crystal & symmetry & case & theory & remark & activation energy of diffusion at a fixed vacancy concentration [eV] \\
\hline
zirconium diboride (ZrB$_2$) & P6/mmm, No. 191 & vacancy-mediated migration of Ca, substitutional on the Zr site, paired with V_Zr & optB86b-vdW on r2SCAN geometries & the same calculation in r2SCAN missed its lab check; may not be converged with the cell's size & 5.94 \\
Ru$_2$Al$_3$ & I4/mmm, No. 139 & vacancy-mediated migration of Ta, substitutional on the Al site, paired with V_Al & PBEsol on r2SCAN geometries & the same calculation in r2SCAN missed its lab check; a lower, disordered structure isn't counted & 1.34 \\
molybdenum disilicide (MoSi$_2$) & I4/mmm, No. 139 & vacancy-mediated migration of Rh, substitutional on the Mo site, paired with V_Mo & PBEsol on r2SCAN geometries & the same calculation in r2SCAN missed its lab check; may not be converged with the cell's size; an upper bound & 5.82 \\
niobium(IV) carbide (NbC) & Fm$\bar{3}$m, No. 225 & vacancy-mediated migration of Y, substitutional on the Nb site, paired with V_Nb & RPBE on r2SCAN geometries & the same calculation in r2SCAN missed its lab check; the ideal crystal is unstable in this method & 4.74 \\
tantalum diboride (TaB$_2$) & P6/mmm, No. 191 & vacancy-mediated migration of Mn, substitutional on the Ta site, paired with V_Ta & RPBE on r2SCAN geometries & the same calculation in r2SCAN missed its lab check; an upper bound & 4.93 \\
OsAl & Pm-3m & Ta migration by the vacancy mechanism, on Al's site, paired with a vacancy of Al & r²SCAN & this method missed its lab check & 5.24 \\
HfC & Fm-3m & Ru migration by the vacancy mechanism, on C's site, paired with a vacancy of C & PBEsol on r2SCAN geometries & the same calculation in r2SCAN missed its lab check & 2.01 \\
tantalum mononitride (TaN) & P$\bar{6}$2m, No. 189 & vacancy-mediated migration of Zn, substitutional on the Ta site, paired with V_Ta & RPBE on r2SCAN geometries & the same calculation in r2SCAN missed its lab check; may not be converged with the cell's size & 3.83 \\
dimolybdenum carbide (Mo$_2$C) & Pbcn, No. 60 & vacancy-mediated migration of Au, on the Mo site, paired with a V_Mo, axes a < c < b & optB86b-vdW on r2SCAN geometries & the same calculation in r2SCAN missed its lab check & 2.35 \\
ScAl & Pm$\bar{3}$m, No. 221 & vacancy-mediated migration of Ni, substitutional on the Al site, paired with V_Al & PBEsol on r2SCAN geometries & the same calculation in r2SCAN missed its lab check; the whole cell distorts, so it may depend on the cell's size & 2.14 \\
tungsten carbide (WC) & P$\bar{6}$m2, No. 187 & vacancy-mediated migration of Pt, substitutional on the W site, paired with V_W & optB86b-vdW on r2SCAN geometries & the same calculation in r2SCAN missed its lab check & 3.16 \\
rhodium silicide (RhSi) & Pnma, No. 62 & vacancy-mediated migration of Be, at a Si lattice site with a paired Si vacancy, cell axes ordered b < a < c & PBEsol on r2SCAN geometries & the same calculation in r2SCAN missed its lab check & 0.81 \\